a near-interfacial Ge_i defect in a heterostructure of HfO2/SiO2 on Si0.75Ge0.25(001) epitaxially strained to Si (0.3 Å into the Si0.75Ge0.25 from interface 4, the lower (001) face of Si0.75Ge0.25 against SiO2, bonded to 3 Ge + 2 Si at charge +2, bonded to 1 Ge + 1 H + 1 Si at charge -1) was studied in DFT-HSE06 (remark: one site in one model; one charge is only metastable; this method missed its lab check; includes rebonding), where its optical (vertical) defect level for charge +2 → +1, referenced to the valence band edge of Si0.75Ge0.25 equals 0.14 eV, its structural relaxation energy after vertical charging, q = +2 to q = +1 equals 0.17 eV and its total mass-weighted displacement, +2/+1 equals 6.6 amu^½ Å.